Calculations on MgHgS2 (Cm) with N12 yield a mean electron effective mass of 0.20 electron masses.
Calculations on Sb2Te3 (Pnma) with rVV10 (remark: doubtful) yield a mean electron effective mass of 0.10 electron masses.
With AK13, we obtain for CaSnAs₂ (I4̄2d, no. 122) a mean electron effective mass of 0.75 electron masses.
With PBEsol, we obtain for CdSiF₆ (Fm3̄m, no. 225) a mean electron effective mass of 0.55 electron masses.
With PBEsol+D3(BJ), we obtain for Sr2C3 (Pnnm) a mean electron effective mass of 0.64 electron masses.
With HSE06, we obtain for Cs₂Na₃H₅ (C2/m, no. 12) (remark: doubtful) a mean electron effective mass of 0.53 electron masses.
With HSE06, we obtain for Cu₂MgSiO₄ (C2/m, no. 12) a mean electron effective mass of 0.53 electron masses.
With r2SCAN, we obtain for Sr₄SeS₃ (Cmmm, no. 65) (remark: doubtful) a mean electron effective mass of 0.41 electron masses.
With r2SCAN, we obtain for ScBa₂TaO₆ (Amm2, no. 38) (remark: doubtful) a mean electron effective mass of 0.68 electron masses.
With PBEsol, we obtain for La₂LuAlS₆ (R3, no. 146) a mean electron effective mass of 0.92 electron masses.
Calculations on Mg2CdZnTe4 (P-42m) with PBEsol yield a mean electron effective mass of 0.12 electron masses.
With r²SCAN+D3(BJ), we obtain for CuSbS₄ (C2/c, no. 15) (remark: doubtful) a mean electron effective mass of 0.81 electron masses.
With GFN1-xTB (tight binding), we obtain for B5P2As2Sb (R3m) a mean electron effective mass of 0.41 electron masses.
With HSEsol, we obtain for Sr₄BiTe₂Br (I4/mmm, no. 139) (remark: doubtful) a mean electron effective mass of 0.34 electron masses.
With PBEsol, we obtain for Ba3Ca3BiSb2H3 (R32) a mean electron effective mass of 0.29 electron masses.
With optB88-vdW, we obtain for ScLuTe₃ (Cmc2₁, no. 36) (remark: doubtful) a mean electron effective mass of 0.61 electron masses.
Calculations on NaLiCu₂Br₄ (I222, no. 23) with r2SCAN (remark: doubtful: it relaxed to a cell whose proportions differ from the given one's by over 8%) yield a mean electron effective mass of 0.62 electron masses.
With rVV10, we obtain for Si₂STe₂Se (Cm, no. 8) a mean electron effective mass of 0.45 electron masses.
With r²SCAN+D3(BJ), we obtain for Na₂HfO₃ (C2/c, no. 15) a mean electron effective mass of 0.51 electron masses.
Calculations on K₆S₂Se (I4/mmm, no. 139) with r2SCAN yield a mean electron effective mass of 0.36 electron masses.
With SG4, we obtain for Cs2ThPbSeS3 (Pm) a mean electron effective mass of 0.67 electron masses.
Calculations on Cd₂MgHg₂ZnS₆ (Cm, no. 8) with r2SCAN yield a mean electron effective mass of 0.15 electron masses.
Calculations on KInSe₂ (P3̄m1, no. 164) with rev-vdW-DF2 yield a mean electron effective mass of 0.13 electron masses.
With TASK, we obtain for Al5P4As (I-4m2) (remark: doubtful) a mean electron effective mass of 0.34 electron masses.